crystal	case	theory	remark	result
interstitially incorporated O2 molecule in amorphous InGaZnO4 prepared by melt quenching at 3 K/ps	site next to a void, relaxing at q = 0 to triplet O2 with no O–metal bonds, Fermi level at the CBM, referenced to gas-phase O2	DFT (r2SCAN)	a learned potential made the glass; not checked against measurements, and a related check on crystals missed; without dispersion; one site in one model	E_form, charge state 0 0.85 eV; E_form, charge state -1 0.36 eV; E_form, charge state -2 0.20 eV
Ni(CO)(ads) on NiSi2(111) with Si termination	-	r2SCAN+rVV10//rev-vdW-DF2	the same calculation in rev-vdW-DF2 missed its lab check	reaction energy to form it from solid nickel and gaseous CH4, H2O and H2 1.13 eV
C adatom on Ni/Si-terminated NiSi(111)	-	RPBE//rev-vdW-DF2	the same calculation in rev-vdW-DF2 missed its lab check; the surface itself rearranges	formation energy ΔE_f with respect to gaseous CH4 and H2 2.26 eV
one added water molecule (whole or as two hydroxyls) in amorphous In-Ga-Zn oxide (In:Ga:Zn = 1:1:2)	at a site beside a void where it rests at charge 0 as two hydroxyls, with O bonded to Ga at 1.85 Å, Zn at 2.07 Å, and O bonded to Zn at 2.03 Å, In at 2.19 Å, Zn at 2.44 Å, Fermi level at the conduction band minimum, against water vapour	HSE06 (relaxed in HSE06)	a learned potential made the glass; not checked against measurements, and a related check on crystals missed; without dispersion; one site in one model	E_form, charge state 0 -1.00 eV